At the r²SCAN level, Ag₂F₆Hf (C2/c) shows a mean Bader basin volume (Ag) of 18.2 Å³, a mean Bader basin volume (Hf) of 9.1 Å³ and a mean Bader basin volume (F) of 11.9 Å³.
According to r2SCAN+rVV10, BrSbSrZn (R3̄m) has a mean Bader basin volume (Sr) of 19.9 Å³, a mean Bader basin volume (Zn) of 18.0 Å³, a mean Bader basin volume (Sb) of 39.3 Å³ and a mean Bader basin volume (Br) of 42.5 Å³.
At the r2SCAN+rVV10 level, C₆H₉ClCuN₂O₄ (P1̄) shows a mean Bader basin volume (N) of 13.0 Å³, a mean Bader basin volume (H) of 3.8 Å³, a mean Bader basin volume (Cu) of 10.9 Å³, a mean Bader basin volume (C) of 8.0 Å³, a mean Bader basin volume (O) of 16.6 Å³ and a mean Bader basin volume (Cl) of 28.1 Å³.
At the r²SCAN level, AgC₂K (P4/mmm) shows a mean Bader basin volume (K) of 22.5 Å³, a mean Bader basin volume (Ag) of 35.7 Å³ and a mean Bader basin volume (C) of 17.8 Å³.
According to r²SCAN, Sr2TmSbO6 (P21/c) has a mean Bader basin volume (Sr) of 16.5 Å³, a mean Bader basin volume (Tm) of 11.7 Å³, a mean Bader basin volume (Sb) of 8.7 Å³ and a mean Bader basin volume (O) of 14.0 Å³.
At the r²SCAN level, MgZnGe (Pnma) shows a mean Bader basin volume (Mg) of 6.7 Å³, a mean Bader basin volume (Zn) of 16.3 Å³ and a mean Bader basin volume (Ge) of 29.9 Å³.
According to r²SCAN, BiBO₃ (bismuth orthoborate) (R3̄c) has a mean Bader basin volume (Bi) of 17.7 Å³, a mean Bader basin volume (B) of 1.7 Å³ and a mean Bader basin volume (O) of 15.3 Å³.
At the r2SCAN+U level, F₈Fe₅O₂ (P2₁) shows a mean Bader basin volume (Fe) of 9.0 Å³, a mean Bader basin volume (O) of 13.8 Å³ and a mean Bader basin volume (F) of 12.9 Å³.